Computed values

α-cristobalite SiO2(101) with 4.9 single silanols per nm², C atom (in a molecule with no bond to the surface; bonded to 2 H and 2 C; one of 2 alike) of intact adsorbed trimethyl(pyrrolidino)silane, coverage 0.61 per nm²
functional: r2SCAN on r2SCAN+rVV10 geometries
ground-state Bader charge of C: 0.05 e
Bader atomic charge q(C) in the core-hole final state, hole charge counted: -1.08 e
ΔN_Bader of the adsorbate (core-hole state minus ground state, overestimates charge transfer): 0.05
spread of initial-state C 1s binding-energy shifts over like sites (maximum minus minimum): 0.15 eV

IGZO (ZnInGaO4) in R3m, Cr dopant on a Ga site, with the pure elements as reservoirs
functional: rev-vdW-DF2 with HSE06 band edges
remark: not checked against measurements
energy of defect formation with the Fermi level at the gap centre: -0.20 eV
stable charge state q at midgap EF: 1 e

wz-Al0.75Sc0.25N with a cation-site Lu concentration of 4.17%, stress-free, one quasi-random Al34Sc12Lu2N48 cell
functional: HSE
remark: the same calculation in r2SCAN+rVV10 missed its lab check
electronic dielectric constant in the basal plane: 4.68
electronic contribution-only relative permittivity ε∞,33, 3 ∥ c: 4.87

(Zn, Ta)-codoped w-AlN with Zn on 25% and Ta on 12.5% of cation sites, stress-free, one quasi-random Al30Zn12Ta6N48 cell, single domain
functional: r2SCAN+rVV10
remark: this method missed its lab check
d33: 8.7 pm/V
d31: -3.2 pm/V
d15: -2.9 pm/V
film piezoelectric modulus d33,f under substrate clamping, along c: 6.10 pm/V